Computed values

cubic GaCoRhFe(110) surface (F-43m), 8.2 Å thick film
functional: hybrid DFT (HSE06)
calculated band gap: 0.00 eV

triclinic HgCd₇S₄Se₄ (P1)
functional: GW (G₀W₀@r²SCAN)
calculated widest gap near the Fermi level: 1.276 eV
calculated gap between filled and empty levels: 1.276 eV